* Fe2Co2PtNi [P-3m1], (10-10) surface, 14.0 Å film: BEEF-vdW (remark: doubtful: it includes the strain energy of another functional's geometry) surface energy 2.1 J/m2